{"compound": "tetragonal MgRuFeP₂ (magnesium ruthenium iron phosphide)", "space_group": "I4̄m2", "method": "r²SCAN", "lattice parameter a [Å]": 3.913, "lattice constant c [Å]": 9.018}